According to DFT-HSE06, Ga on Al's site next to a vacancy of O in α-Al2O3 (space group R-3c) (charge +1, spin 1/2, about C1 symmetry, nucleus: O with 3 Al at 1.86 to 1.97 Å and 1 Ga at 1.90 Å, 1.9 Å from the atom with the most spin) (remark: this charge is never the stable one) has an oxygen-17 hyperfine interaction tensor eigenvalue closest to zero of -14.1 MHz, a ¹⁷O A-tensor eigenvalue of intermediate magnitude of -14.2 MHz, a ¹⁷O principal hyperfine coupling constant (largest in magnitude) of -32.1 MHz and a core contribution to the ¹⁷O Fermi contact term of 4.52 MHz. At the DFT-HSE06 level, K on the Ga site in β-Ga2O3 (charge +1, spin 3/2, on the Ga site with 4 O at a mean 1.84 Å, about C1 symmetry, nucleus: O with 2 Ga at 1.86 to 1.88 Å and 1 K at 2.31 Å, 3.84 Å from the atom with the most spin) (remark: a lower, rearranged state exists) shows an oxygen-17 hyperfine interaction tensor eigenvalue closest to zero of 16.2 MHz, a ¹⁷O A-tensor eigenvalue of intermediate magnitude of 16.7 MHz, a ¹⁷O principal hyperfine coupling constant (largest in magnitude) of -92.2 MHz and a core contribution to the ¹⁷O Fermi contact term of 30.7 MHz. According to DFT-HSE06, Al on Zr's site next to Ta on Zr's site in monoclinic ZrO2 (space group P21/c) (charge -1, spin 1/2, about C1 symmetry, nucleus: O with 1 Al at 2.08 Å, 2 Zr at 2.15 to 2.46 Å and 1 Ta at 2.23 Å, 2.23 Å from the atom with the most spin) has an oxygen-17 hyperfine interaction tensor eigenvalue closest to zero of 2.92 MHz, a ¹⁷O A-tensor eigenvalue of intermediate magnitude of 4.89 MHz, a ¹⁷O principal hyperfine coupling constant (largest in magnitude) of -7.24 MHz and a core contribution to the ¹⁷O Fermi contact term of 1.46 MHz. According to DFT-HSE06, F on O's site next to Y on Zr's site in HfZrO4 (space group Pc) (polar orthorhombic phase, Hf and Zr in alternate (001) planes, charge +1, spin 1/2, on the O site with 1 Hf and 2 Zr at a mean 2.11 Å, about C1 symmetry, nucleus: O with 2 Hf at 2.12 to 2.17 Å, 1 Y at 2.37 Å and 1 O at 2.39 Å, with the most spin) (remark: a lower, rearranged state exists) has an oxygen-17 hyperfine interaction tensor eigenvalue closest to zero of 52.8 MHz, a ¹⁷O A-tensor eigenvalue of intermediate magnitude of 54.1 MHz, a ¹⁷O principal hyperfine coupling constant (largest in magnitude) of -259 MHz and a core contribution to the ¹⁷O Fermi contact term of 89.1 MHz. According to DFT-HSE06, La on Hf's site in HfO2 (space group Pca21) (charge +1, spin 1, about C1 symmetry, nucleus: O with 1 O at 2.08 Å, 2 Hf at 2.10 to 2.11 Å and 1 La at 2.31 Å, 5.23 Å from the atom with the most spin) (remark: a lower, rearranged state exists; the defect's images may have set the spin's place; the electron may be partly the host's own) has an oxygen-17 hyperfine interaction tensor eigenvalue closest to zero of 14.9 MHz, a ¹⁷O A-tensor eigenvalue of intermediate magnitude of 15.3 MHz, a ¹⁷O principal hyperfine coupling constant (largest in magnitude) of -117 MHz and a core contribution to the ¹⁷O Fermi contact term of 37.8 MHz. According to DFT-HSE06, Ni on the Ti site in anatase (TiO2) (charge -1, spin 1/2, about D2d symmetry, nucleus: O with 1 Ni at 1.85 Å and 2 Ti at 1.95 Å, 1.85 Å from the atom with the most spin, mean of 2 alike) has an oxygen-17 hyperfine interaction tensor eigenvalue closest to zero of 8.93 MHz, a ¹⁷O A-tensor eigenvalue of intermediate magnitude of -10.4 MHz, a ¹⁷O principal hyperfine coupling constant (largest in magnitude) of -10.5 MHz and a core contribution to the ¹⁷O Fermi contact term of -7.29 MHz. According to DFT-HSE06, B on the Si site next to F on the O site in tetragonal HfSiO4 (space group I41/amd, no. 141) (charge +1, spin 1/2, about Cs symmetry, nucleus: O with 1 Si at 1.63 Å and 2 Hf at 2.09 to 2.34 Å, 2.85 Å from the atom with the most spin, mean of 2 alike) has an oxygen-17 hyperfine interaction tensor eigenvalue closest to zero of 0.22 MHz, a ¹⁷O A-tensor eigenvalue of intermediate magnitude of 0.31 MHz, a ¹⁷O principal hyperfine coupling constant (largest in magnitude) of -10.6 MHz and a core contribution to the ¹⁷O Fermi contact term of 2.78 MHz. According to DFT-HSE06, Cu on the Zn site next to S on the O site in wurtzite ZnO (charge +2, spin 1/2, about C1 symmetry, nucleus: O with 4 Zn at 1.94 to 1.99 Å, 5.43 Å from the atom with the most spin) has an oxygen-17 hyperfine interaction tensor eigenvalue closest to zero of -3.81 MHz, a ¹⁷O A-tensor eigenvalue of intermediate magnitude of -3.83 MHz, a ¹⁷O principal hyperfine coupling constant (largest in magnitude) of -9.32 MHz and a core contribution to the ¹⁷O Fermi contact term of 1.45 MHz. According to DFT-HSE06, interstitial K in alpha-quartz SiO2 (charge 0, spin 1/2, about C1 symmetry, nucleus: O with 2 Si at 1.60 to 1.61 Å, 3.59 Å from the atom with the most spin, mean of 2 alike) (remark: this charge is never the stable one) has an oxygen-17 hyperfine interaction tensor eigenvalue closest to zero of -13.1 MHz, a ¹⁷O A-tensor eigenvalue of intermediate magnitude of -13.2 MHz, a ¹⁷O principal hyperfine coupling constant (largest in magnitude) of -16.9 MHz and a core contribution to the ¹⁷O Fermi contact term of 0.55 MHz. According to DFT-HSE06, Hf on Y's site next to a vacancy of O in cubic Y2O3 (space group Ia-3) (charge 0, spin 1/2, on the Y site with 6 O at a mean 2.28 Å, about C1 symmetry, nucleus: O with 4 Y at 2.22 to 2.29 Å, 4.28 Å from the atom with the most spin) has an oxygen-17 hyperfine interaction tensor eigenvalue closest to zero of -10.6 MHz, a ¹⁷O A-tensor eigenvalue of intermediate magnitude of -11.0 MHz, a ¹⁷O principal hyperfine coupling constant (largest in magnitude) of -19.3 MHz and a core contribution to the ¹⁷O Fermi contact term of 1.78 MHz. At the DFT-HSE06 level, C on B's site next to O on N's site in BN (space group F-43m) (charge +1, spin 1/2, about C3v symmetry, nucleus: O with 3 B at 1.53 Å, part of the defect, 2.16 Å from the atom with the most spin) shows an oxygen-17 hyperfine interaction tensor eigenvalue closest to zero of -95.6 MHz, a ¹⁷O A-tensor eigenvalue of intermediate magnitude of -95.6 MHz, a ¹⁷O principal hyperfine coupling constant (largest in magnitude) of -136 MHz and a core contribution to the ¹⁷O Fermi contact term of 9.26 MHz. According to DFT-HSE06, Mo on the Ge site in rutile GeO2 (charge +1, spin 1/2, about D2h symmetry, nucleus: O with 2 Ge at 1.89 to 1.94 Å and 1 Mo at 1.94 Å, 1.94 Å from the atom with the most spin, mean of 4 alike) has an oxygen-17 hyperfine interaction tensor eigenvalue closest to zero of -1.85 MHz, a ¹⁷O A-tensor eigenvalue of intermediate magnitude of 5.92 MHz, a ¹⁷O principal hyperfine coupling constant (largest in magnitude) of 11.2 MHz and a core contribution to the ¹⁷O Fermi contact term of -1.15 MHz. According to DFT-HSE06, a missing Zr atom in tetragonal ZrSiO4 (space group I41/amd, no. 141) (charge -1, spin 1/2, about C1 symmetry, nucleus: O with 1 Si at 1.70 Å and 1 Zr at 2.38 Å, with the most spin) (remark: this charge is never the stable one; the state is in doubt) has an oxygen-17 hyperfine interaction tensor eigenvalue closest to zero of 88.6 MHz, a ¹⁷O A-tensor eigenvalue of intermediate magnitude of 92.0 MHz, a ¹⁷O principal hyperfine coupling constant (largest in magnitude) of -302 MHz and a core contribution to the ¹⁷O Fermi contact term of 110 MHz. According to DFT-HSE06, Ag on the Sn site in tetragonal rutile SnO2 (charge -1, spin 1, about D2h symmetry, nucleus: O with 2 Sn at 2.02 Å and 1 Ag at 2.14 Å, 2.14 Å from the atom with the most spin, mean of 4 alike) has an oxygen-17 hyperfine interaction tensor eigenvalue closest to zero of -22.7 MHz, a ¹⁷O A-tensor eigenvalue of intermediate magnitude of -23.1 MHz, a ¹⁷O principal hyperfine coupling constant (largest in magnitude) of -67.9 MHz and a core contribution to the ¹⁷O Fermi contact term of 12.2 MHz. At the DFT-HSE06 level, Mn on the Ti site in antiferrodistortive SrTiO3 (charge -1, spin 2, about C1 symmetry, nucleus: O with 1 Ti at 1.93 Å, 1 Mn at 1.95 Å and 4 Sr at 2.62 to 2.87 Å, 1.95 Å from the atom with the most spin) (remark: some of the distortion may be the host's own) shows an oxygen-17 hyperfine interaction tensor eigenvalue closest to zero of -0.63 MHz, a ¹⁷O A-tensor eigenvalue of intermediate magnitude of -3.04 MHz, a ¹⁷O principal hyperfine coupling constant (largest in magnitude) of -3.81 MHz and a core contribution to the ¹⁷O Fermi contact term of 0.34 MHz.